formula & symmetry & case & method & remark & result \\
\hline
CoNiSi & Pnma & - & DFT (LDA) & - & electronic DOS in a window of about ±0.4 eV centered on the Fermi energy 0.791 states/eV per atom \\
YbAgSe2 & P212121 & - & hybrid DFT (HSE06) & - & electronic DOS in a window of about ±0.4 eV centered on the Fermi energy 0.670 states/eV per atom \\
Ta13W3 & Amm2 & neutral H interstitial, 32-atom cell & DFT (PBEsol) & - & electronic DOS in a window of about ±0.4 eV centered on the Fermi energy 1.055 states/eV per atom \\
Nb5Ir4Zn & P4/mmm & Ta atom occupying a Nb lattice site (site 2 of 3), 1 in 20 & DFT (r2SCAN) & - & electronic DOS in a window of about ±0.4 eV centered on the Fermi energy 0.759 states/eV per atom \\
TiFePt14 & P4/mmm & neutral Pt vacancy (site 5 of 5), 32-atom cell & vdW-DF-cx & - & electronic DOS in a window of about ±0.4 eV centered on the Fermi energy 1.051 states/eV per atom; degree of spin polarisation around EF -2.22 %; total spin magnetic moment of the cell 8.583 μB; largest local spin magnetic moment μ_spin 3.222 μB \\
Pt3Ni4Ge4 & P3m1 & - & BEEF-vdW & - & electronic DOS in a window of about ±0.4 eV centered on the Fermi energy 0.465 states/eV per atom \\
AuAg2Sn & P4/mmm & In atom occupying an Ag lattice site, 1 in 16 & hybrid DFT (HSE06) & - & electronic DOS in a window of about ±0.4 eV centered on the Fermi energy 0.260 states/eV per atom \\
IrAlO4 & Cmmm & - & r²SCAN+rVV10 & - & electronic DOS in a window of about ±0.4 eV centered on the Fermi energy 0.428 states/eV per atom \\
Zr2InGa2 & P4/mbm & Ge substituting for Ga, 1 in 12 & DFT (r2SCAN) & - & electronic DOS in a window of about ±0.4 eV centered on the Fermi energy 0.483 states/eV per atom \\
Ta3V7Ge6 & P-62m & - & vdW-DF2 & - & electronic DOS in a window of about ±0.4 eV centered on the Fermi energy 0.722 states/eV per atom \\
Mg5Rh6Bi & C2/m & - & HISS & - & electronic DOS in a window of about ±0.4 eV centered on the Fermi energy 0.260 states/eV per atom \\
Zr5GaSn3 & P63/mcm & - & hybrid DFT (HSE06) & - & electronic DOS in a window of about ±0.4 eV centered on the Fermi energy 0.501 states/eV per atom \\
Au3Ga2Al & Pmmn & - & DFT (PBEsol) & - & electronic DOS in a window of about ±0.4 eV centered on the Fermi energy 0.288 states/eV per atom \\
LaNiGe & P63/mmc & - & HSEsol & - & electronic DOS in a window of about ±0.4 eV centered on the Fermi energy 0.616 states/eV per atom \\
Rh2ZnIn5 & P42/m & - & DFT (r2SCAN) & - & electronic DOS in a window of about ±0.4 eV centered on the Fermi energy 0.309 states/eV per atom \\
YRhAu2 & P4/mmm & neutral Rh vacancy defect, 32-atom cell & HSEsol & - & electronic DOS in a window of about ±0.4 eV centered on the Fermi energy 0.270 states/eV per atom \\
MgY2Sc & P4mm & neutral Y vacancy defect (next to 4 Sc and 8 Y), 32-atom cell & DFT (r2SCAN) & - & electronic DOS in a window of about ±0.4 eV centered on the Fermi energy 1.354 states/eV per atom \\
V4In2CN & P-3m1 & - & HSE12s & doubtful: the cells may differ in a second way, such as a distortion that only some of them made, so their differences needn't come from the stated change & electronic DOS in a window of about ±0.4 eV centered on the Fermi energy 0.414 states/eV per atom \\
BaFeAl3 & Pm-3m & Mn atom occupying a Fe lattice site, 1 in 7 & DFT (r2SCAN) & - & electronic DOS in a window of about ±0.4 eV centered on the Fermi energy 0.353 states/eV per atom \\
In3Se & R-3m & - & DFT (r2SCAN) & - & electronic DOS in a window of about ±0.4 eV centered on the Fermi energy 0.370 states/eV per atom \\
Zr14VNi12Al3 & P4/m & - & DFT (PBEsol) & - & electronic DOS in a window of about ±0.4 eV centered on the Fermi energy 0.846 states/eV per atom; degree of spin polarisation around EF 2.81 %; largest local spin magnetic moment μ_spin 1.911 μB \\
Pt5Pd3 & R-3m & Ni atom occupying a Pd lattice site, 1 in 12 & DFT (PBEsol) & - & electronic DOS in a window of about ±0.4 eV centered on the Fermi energy 1.560 states/eV per atom; degree of spin polarisation around EF -6.35 %; largest local spin magnetic moment μ_spin 0.906 μB \\
Y5Ge3 & P63/mcm & Zn atom occupying a Ge lattice site, 1 in 12 & DFT (r2SCAN) & - & electronic DOS in a window of about ±0.4 eV centered on the Fermi energy 0.576 states/eV per atom \\
Hf3Zr5N8 & P-1 & neutral Zr vacancy defect (site 2 of 3), 32-atom cell & DFT (r2SCAN) & - & electronic DOS in a window of about ±0.4 eV centered on the Fermi energy 0.272 states/eV per atom \\